## Ni₂Si in Pnma, off-stoichiometric, +0.2 at.% Ni
PBEsol + transition-state theory with r2SCAN vibrations results
remark: the same calculation in r2SCAN missed its lab check on diffusion in compounds; a lower path may exist
-d ln D/d(1/kBT) at 300 °C, D being the net-transport (not tracer) diffusivity of Si along a: 2.64 eV
base-10 logarithm of the net-transport diffusion coefficient of silicon along [100], as distinct from its tracer value, in cm²/s at 100 °C: -38.3
base-10 logarithm of the net-transport diffusion coefficient of silicon along [100], as distinct from its tracer value, in cm²/s at 300 °C: -25.9
base-10 logarithm of the net-transport diffusion coefficient of silicon along [100], as distinct from its tracer value, in cm²/s at 400 °C: -22.5

## Zr₂Si in I4/mcm, ideal stoichiometry
PBEsol + transition-state theory with r2SCAN vibrations results
remark: the same calculation in r2SCAN missed its lab check on diffusion in compounds; a lower path may exist
Arrhenius activation energy of the c-axis mass-transport diffusion coefficient of Si (not the tracer coefficient) at 300 °C: 4.05 eV
base-10 logarithm of the net-transport diffusion coefficient of silicon along [001], as distinct from its tracer value, in cm²/s at 100 °C: -54.9
base-10 logarithm of the net-transport diffusion coefficient of silicon along [001], as distinct from its tracer value, in cm²/s at 300 °C: -35.8
base-10 logarithm of the net-transport diffusion coefficient of silicon along [001], as distinct from its tracer value, in cm²/s at 400 °C: -30.5

## YSi in Cmcm, ideal stoichiometry
r2SCAN + transition-state theory with r2SCAN vibrations results
remark: this method missed its lab check on diffusion in compounds; a lower path may exist
Arrhenius activation energy of the c-axis mass-transport diffusion coefficient of Si (not the tracer coefficient) at 300 °C: 3.02 eV
base-10 logarithm of the net-transport diffusion coefficient of silicon along [001], as distinct from its tracer value, in cm²/s at 100 °C: -41.9
base-10 logarithm of the net-transport diffusion coefficient of silicon along [001], as distinct from its tracer value, in cm²/s at 300 °C: -27.7
base-10 logarithm of the net-transport diffusion coefficient of silicon along [001], as distinct from its tracer value, in cm²/s at 400 °C: -23.7
Arrhenius pre-exponential term for net Si transport diffusivity along [001], not tracer diffusivity: 0.08 cm²/s
activation volume for net-transport (non-tracer) diffusion of Si along the c axis: 0.92 atomic volumes

## LuSi in Cmcm, ideal stoichiometry
RPBE + transition-state theory with r2SCAN vibrations results
remark: the same calculation in r2SCAN missed its lab check on diffusion in compounds; a lower path may exist
-d ln D/d(1/kBT) at 300 °C, D being the net-transport (not tracer) diffusivity of Si along a: 4.47 eV
base-10 logarithm of the net-transport diffusion coefficient of silicon along [100], as distinct from its tracer value, in cm²/s at 100 °C: -60.1
base-10 logarithm of the net-transport diffusion coefficient of silicon along [100], as distinct from its tracer value, in cm²/s at 300 °C: -39.0
base-10 logarithm of the net-transport diffusion coefficient of silicon along [100], as distinct from its tracer value, in cm²/s at 400 °C: -33.1

## CaSi in Cmcm, off-stoichiometric, +0.2 at.% Si
RPBE + transition-state theory with r2SCAN vibrations results
remark: the same calculation in r2SCAN missed its lab check on diffusion in compounds; a lower path may exist
-d ln D/d(1/kBT) at 300 °C, D being the net-transport (not tracer) diffusivity of Si along a: 0.90 eV
base-10 logarithm of the net-transport diffusion coefficient of silicon along [100], as distinct from its tracer value, in cm²/s at 100 °C: -18.6
base-10 logarithm of the net-transport diffusion coefficient of silicon along [100], as distinct from its tracer value, in cm²/s at 300 °C: -14.3
base-10 logarithm of the net-transport diffusion coefficient of silicon along [100], as distinct from its tracer value, in cm²/s at 400 °C: -13.1

## TaSi₂ in P6₂22, off-stoichiometric, +0.2 at.% Si
PBEsol + transition-state theory with r2SCAN vibrations results
remark: the same calculation in r2SCAN missed its lab check on diffusion in compounds; a lower path may exist
Arrhenius activation energy of the c-axis mass-transport diffusion coefficient of Si (not the tracer coefficient) at 300 °C: 3.68 eV
base-10 logarithm of the net-transport diffusion coefficient of silicon along [001], as distinct from its tracer value, in cm²/s at 100 °C: -50.6
base-10 logarithm of the net-transport diffusion coefficient of silicon along [001], as distinct from its tracer value, in cm²/s at 300 °C: -33.3
base-10 logarithm of the net-transport diffusion coefficient of silicon along [001], as distinct from its tracer value, in cm²/s at 400 °C: -28.4

## Ni₃Si in Pm3̄m, off-stoichiometric, +0.2 at.% Ni
PBEsol + transition-state theory with r2SCAN vibrations results
remark: the same calculation in r2SCAN missed its lab check on diffusion in compounds; uses lower magnetic states in which it wasn't relaxed
-d ln D/d(1/kBT) at 300 °C, D being the net-transport (not tracer) diffusivity of Si: 3.31 eV
log10 of the mass-transport (non-tracer) diffusion coefficient of Si in cm²/s at 100 °C: -47.4
log10 of the mass-transport (non-tracer) diffusion coefficient of Si in cm²/s at 300 °C: -31.9
log10 of the mass-transport (non-tracer) diffusion coefficient of Si in cm²/s at 400 °C: -27.6

## NiSi in Pnma, off-stoichiometric, +0.2 at.% Ni
r2SCAN + transition-state theory with r2SCAN vibrations results
remark: this method missed its lab check on diffusion in compounds; a lower path may exist
-d ln D/d(1/kBT) at 300 °C, D being the net-transport (not tracer) diffusivity of Si along a: 2.05 eV
base-10 logarithm of the net-transport diffusion coefficient of silicon along [100], as distinct from its tracer value, in cm²/s at 100 °C: -29.9
base-10 logarithm of the net-transport diffusion coefficient of silicon along [100], as distinct from its tracer value, in cm²/s at 300 °C: -20.3
base-10 logarithm of the net-transport diffusion coefficient of silicon along [100], as distinct from its tracer value, in cm²/s at 400 °C: -17.6
frequency factor D0 for net Si transport along a (not the tracer value): 0.005 cm²/s
activation volume ΔV* of the net-transport diffusion coefficient of Si along a (not the tracer coefficient): 1.02 atomic volumes